First-principles data

## *CH₄ → *CH₃ + *H on CH*-precovered Ru(0001), 13.8 CH* nm⁻², supercell area of 1.02 nm²
harmonic transition-state theory on rev-vdW-DF2 results
remark: this method missed its lab check on clean surfaces' barriers
log₁₀ of the forward rate constant kf (s⁻¹) at 200 °C: -7.9
log₁₀ of the forward rate constant kf (s⁻¹) at 300 °C: -4.8
log₁₀ of the forward rate constant kf (s⁻¹) at 400 °C: -2.6
log10 of the reverse rate constant in s⁻¹ at 300 °C, per site at unit coverages: 11.4
common logarithm of the reaction probability per surface collision from the gas phase at 300 °C, layer blocking not included: -16.6

## decomposition of surface-bound MoOBr to surface-bound MoO and bromine adatom on Mo(321)
harmonic transition-state theory on RPBE//rev-vdW-DF2 results
log₁₀ of the forward rate constant kf (s⁻¹) at 200 °C: 12.0
log₁₀ of the forward rate constant kf (s⁻¹) at 300 °C: 12.1
log₁₀ of the forward rate constant kf (s⁻¹) at 400 °C: 12.1
log10 of the reverse rate constant in s⁻¹ at 300 °C, per site at unit coverages: 8.0